Simulation summary

Compound	Space group	Method	Result
Li3SmY2S6	C2/m	r2SCAN	energy spacing of the two uppermost valence bands 0.09 eV
Ba1 O8 Te1 V2	C2/m, monoclinic	r2SCAN	density-of-states mass of conduction electrons 1.4 m₀; effective density of states for electrons at room temperature 4.4e+19 per cm³; energy offset of the second conduction band from the first 0.40 eV; m$_{h}$* 3.1 m₀; hole DOS effective mass 3.2 m₀; effective density of states at the valence band edge at room temperature 1.4e+20 per cm³
Be1 Te2 Zn1	Pna2$_{1}$, orthorhombic	r2SCAN+rVV10	E above hull 10 meV per atom; crystal binding energy relative to isolated atoms 3.13 eV/atom; theoretical density 5.46 g cm⁻³; formation energy per atom including spin-orbit coupling -0.477 eV/atom
B1 Fe1 Nb1	Pnma, orthorhombic	r2SCAN	V$_{zz}$ at the Nb nucleus 1.74 ×10²¹ V/m²; electric field gradient asymmetry η at the niobium nucleus 0.58; Nb quadrupolar coupling constant C$_{Q}$ (absolute value) 13.5 MHz; highest-frequency Nb NQR line 2.19 MHz; V$_{zz}$ at the Fe nucleus 1.59 ×10²¹ V/m²; electric field gradient asymmetry η at the iron nucleus 0.53
Ca1 Cl6 K1 Np1	P$\bar{3}$1c, trigonal	r2SCAN+rVV10	density-of-states mass of conduction electrons 21 m₀; effective density of states for electrons at room temperature 2.4e+21 per cm³; E(next same-spin CB) − E(lowest CB) 0.00 eV; hole DOS effective mass 21 m₀; effective density of states at the valence band edge at room temperature 2.5e+21 per cm³; spacing between the uppermost valence band and the next one of like spin 0.00 eV
Ca1 Ga2 La1	Fm$\bar{3}$m, cubic	r2SCAN	ε″ (interband, 3 eV) 7.6; ε″ (interband, 5 eV) 3.9
Ca1 Ga2 Pd1 Si1	Cmcm, orthorhombic	r2SCAN	elastic stiffness C11 112 GPa; elastic stiffness C12 80.6 GPa; elastic stiffness C13 69.3 GPa; elastic stiffness C22 136 GPa; elastic stiffness C23 48.1 GPa; elastic stiffness C33 138 GPa
F6 Ni1 Ti1	R$\bar{3}$, rhombohedral	r2SCAN+U	average Bader charge of Ni 1.56 e; average Bader charge of Ti 2.61 e; average Bader charge of F -0.70 e
Co12 P7 Ta2	P$\bar{6}$, hexagonal	r2SCAN	average atomic basin volume of tantalum from Bader analysis 13.1 Å^3; average atomic basin volume of cobalt from Bader analysis 9.8 Å^3; average atomic basin volume of phosphorus from Bader analysis 12.9 Å^3
Au4 In1 La2 Sn3	P$\bar{4}$m2, tetragonal	r2SCAN	ε″ (interband, 0.5 eV) 53; ε″ (interband, 0.75 eV) 30; ε″ (interband, 1 eV) 20; ε″ (interband, 1.25 eV) 19; ε″ (interband, 1.5 eV) 20; ε″ (interband, 2 eV) 22
Ga5 Hf3	Cmcm, orthorhombic	r2SCAN	electronic density of states N(E$_{F}$) with SO coupling 0.35 per eV per atom
Au1 I6 K1	P$\bar{1}$, triclinic	r2SCAN+rVV10	effective mass of holes in a direction inclined at 14° to [10$\bar{1}$] 0.96 m₀; effective mass of holes in a direction inclined at 28° to [111] 1.6 m₀; effective mass of holes in a direction inclined at 14° to [1$\bar{1}$1] 3.3 m₀
Cu1 Ni7 Pt2	P$\bar{1}$, triclinic	r2SCAN	Ni 3d PDOS at E$_{F}$ (states/eV/Ni atom) 0.89; Pt 5d PDOS at E$_{F}$ (states/eV/Pt atom) 0.52; Cu 3d PDOS at E$_{F}$ (states/eV/Cu atom) 0.20
ferrous hydroxychloride (Fe$_{2}$(OH)$_{3}$Cl)	P2$_{1}$/c, monoclinic	HSE06	calculated smallest direct gap 3.35 eV
YZnGe	P63/mmc	r2SCAN	formation energy -0.78 eV/atom
Co1 Ga2 Ni5	Pbam, orthorhombic	r2SCAN	unscreened plasma frequency 3.41 eV; root-mean-square Fermi velocity 2.96 ×10⁵ m/s; ρ$_{0}$ × λ 15.1 ×10⁻¹⁶ Ω m²; lowest Drude plasma frequency 3.21 eV; ω$_{p}$,max 3.54 eV; resistivity scaling figure of merit ρλ for the best axis 13.2 ×10⁻¹⁶ Ω m²
MgRh5In4	P4/mmm	r2SCAN	average atomic basin volume of magnesium from Bader analysis 5.3 Å^3; average atomic basin volume of rhodium from Bader analysis 19.3 Å^3; average atomic basin volume of indium from Bader analysis 14.8 Å^3
K3 O6 Sb1 Sr2	C2/m, monoclinic	r2SCAN	average Bader charge of K 0.81 e; average Bader charge of Sr 1.57 e; average Bader charge of Sb 2.91 e; average Bader charge of O -1.42 e
Np2O2IBr	P4mm	r2SCAN+rVV10	calculated smallest direct gap 1.27 eV; calculated band gap with SOC 0.92 eV
ordered SrSe$_{0.75}$S$_{0.25}$	P2/c, monoclinic	r2SCAN+rVV10	energy spacing of the two uppermost valence bands 0.00 eV
Si1 Y2	Cmcm, orthorhombic	r2SCAN	elastic stiffness C11 141 GPa; elastic stiffness C12 60.3 GPa; elastic stiffness C13 33.5 GPa; elastic stiffness C22 84.5 GPa; elastic stiffness C23 33.9 GPa; elastic stiffness C33 106 GPa
Ga2 Ir1 Rh1	Fm$\bar{3}$m, cubic	r2SCAN	elastic stiffness C11 291 GPa; elastic stiffness C12 196 GPa; elastic stiffness C44 78.8 GPa
C30H26N12S2	P-1	r2SCAN+rVV10	minimum H–N interatomic distance 1.01 angstrom; minimum C–H interatomic distance 1.08 angstrom; minimum C–N interatomic distance 1.15 angstrom; d$_{NN}$(C–C) 1.38 angstrom; minimum C–S interatomic distance 1.69 angstrom
Pr3 Pt4	R$\bar{3}$, rhombohedral	r2SCAN	Pr 5d PDOS at E$_{F}$ (states/eV/Pr atom) 0.59; Pt 5d PDOS at E$_{F}$ (states/eV/Pt atom) 0.12